Simulation summary

formula, symmetry, system, theory, remark, result, experiment
TaSbSe5, "P2/m, no. 10", -, GGA-PBE, -, computed bandgap energy 0.00 eV, -
wurtzite ZnS, "P6_3mc, no. 186", initially wurtzite, GGA-PBEsol, -, total energy with respect to the P63mc structure (form 1) 2.18 meV atom⁻¹, -
Zn3InAlO6, R3m, +2% uniaxial strain along [0001], r²SCAN, -, volume 11.5 Å³/atom, -
Ni3Ti, "Pm-3m, no. 221", in the FeNi3 lattice, GGA-PBEsol, -, average electron speed at the Fermi level 2.622 10⁵ m/s; Hill shear modulus 127.4 GPa; Young's modulus (Voigt–Reuss–Hill average) 331.6 GPa; elastic stiffness c11 399.1 GPa; elastic stiffness c12 217.7 GPa; elastic stiffness c44 160.0 GPa, -
InScN2, "R-3m, no. 166", -, GGA-PBE, -, elastic stiffness c13 88.18 GPa; elastic stiffness c33 339.4 GPa; elastic stiffness c44 76.33 GPa; Voigt-Reuss-Hill Poisson ratio ν_VRH 0.264; longitudinal sound velocity vl (polycrystalline) 7.010 km s⁻¹; transverse sound velocity vt of the polycrystalline aggregate 3.969 km s⁻¹, -
CdAlS2Cl, P2/m, on the lattice of CdScS2Cl, LDA, -, average electron effective mass 0.18 m0, -
MoPbO3, "Pm-3m, no. 221", in the PbBiO3 lattice, GGA-PBE, -, "near-Fermi-level density of states (DOS, window half-width ≈ 0.4 eV) 0.637 states/eV per atom", -
GaInSb2, "P3m1, no. 156", -, B3PW91, -, computed bandgap energy 0.00 eV, "Ga0.5In0.5Sb (alloy, F-43m): band gap 0.34 eV"
PbO, -, sheet, r²SCAN, -, VBM depth below vacuum 5.00 eV, -
VHfS4, -, "2D slab, uniaxial strain of -1.6% in the sheet plane, transverse to the shortest primitive vector", HSE, -, net magnetization 0.17 μB/atom, -
Ca3AsSb, "Pmm2, no. 25", +1% (001) biaxial strain, GGA-PBE, -, volume 37.2 Å³/atom, -
TiHfSr2O6, "I4/m, no. 87", "+2.4% (110) biaxial strain, out-of-plane dimension fixed", GGA-PBEsol, -, mean biaxial stress (tension positive) 9.318 GPa, -
Sn2Sr, "P6/mmm, no. 191", -, PBEsol+D3(BJ), without LO-TO splitting, highest Γ-point phonon frequency 159 1/cm, -
SnSi3C2Ge2, Cm, -, LDA, -, E_form 0.30 eV atom⁻¹, -
Tl3PBr6, "Fm-3m, no. 225", pressure: 0.5 GPa, GLLB-SC, -, computed Eg (direct) 1.079 eV, -
GeSb2Te4, -, sheet, r²SCAN, -, electron affinity 4.17 eV, -
VAg2O3, "P2_1/c, no. 14", -, r²SCAN, -, largest atomic spin magnetic moment 1.020 Bohr magnetons, -
Ti4C3N, "R-3m, no. 166", +1.2% (0001) biaxial strain, GGA-PBEsol, -, "near-Fermi-level density of states (DOS, window half-width ≈ 0.2 eV) 0.201 states/eV per atom; elastic strain energy 5.108 meV atom⁻¹; mean biaxial stress (tension positive) 7.048 GPa", -
NbTaAg2O6, "R-3, no. 148", under uniaxial strain of +2% in the [0001] direction, PET-MAD-S 1.6 (machine-learned potential), -, volume 12.1 Å³/atom, -
AlGaIn2S6, "R3, no. 146", "R3-ordered, unlike-pair fraction 50%", PET-OMAD-S (machine-learned potential), -, E_form -0.69 eV atom⁻¹, -
FeNiF5, "C2/c, no. 15", -, PBE+U, -, E_form -2.46 eV atom⁻¹, -
Pb3SiS8, R-3m, -0.8% biaxial strain in the (0001) plane, GGA-PBEsol, doubtful: it includes the strain energy of another functional's geometry, elastic strain energy 2.579 meV atom⁻¹, -
Os2AgZn4Ga, R-3m, -, PET-MAD-S 1.6 (machine-learned potential), without LO-TO splitting, highest Γ-point phonon frequency 211 1/cm, -
B1 ErSb, -, +1% (111) biaxial strain, RPBE, -, computed bandgap energy 0.00 eV, -